Formula; Case; Functional; Remark; net atomic charge of Sn from Bader analysis [e]; Atoms-in-molecules (AIM) volume of Sn [Å3]; μ(Sn) [Bohr magnetons]; Nearest-neighbor distance of Sn [Å]
substitutional Sn on the Ta site in amorphous Ta40W35Si25; mean of the per-site values; DFT-r2SCAN; a learned potential made the glass; -0.02; 17.7; 0; 2.67